Computed values

Al₄GeO₈ (001) in C2/m, #12, 7.6 Å film | DFT-PBEsol | specific surface energy 1.51 J m-2
ordered SnS₀.₅Se₁.₅ in P2₁/m, #11, two-dimensional crystal, 2 layers | PBE0@PBE | theoretical energy band gap 2.16 eV
InSbY₃Al₃N₈ in Pm, #6 | PET-OMat-S+D3(BJ) (machine-learned potential) | Debye characteristic temperature from elastic data 428.9 K
Y₃CdGaS₇ in P6₃, #173 | DFT-PBEsol | average volume per atom 20.5 Å^3/atom
cubic InN, neutral indium vacancy, 32-atom cell, N-rich | PET-OMat-S+D3(BJ) (machine-learned potential) | formation enthalpy 6.46 eV
AgCuAl, film with its surfaces parallel to the (100) planes, about 8 Å thick, with Ni for the outermost Ag | DFT (LDA) | work function φ 4.62 eV
MgZnSSe in P3m1, (11-20) surface, 12.1 Å film | DFT (LDA) | conduction band minimum below the vacuum level 4.10 eV
ordered Si₁.₅Ge₀.₅C (100) in Imm2, #44, 6.5 Å film | DFT-PBE | mean nearest-neighbour distance 1.937 Å | vertical distance between the film's topmost and bottommost nuclei 6.125 Å | shortest nearest-neighbor distance 1.812 Å